First-principles data

At the r²SCAN+U level, CoCO$_3$ (Pnma) shows an average QTAIM charge of Co of 1.49 e, an average QTAIM charge of C of 2.39 e and an average QTAIM charge of O of -1.29 e.
According to r2SCAN, Ca7GeN6 (Pbcn) has an average QTAIM charge of Ca of 1.41 e, an average QTAIM charge of Ge of 1.80 e and an average QTAIM charge of N of -1.94 e.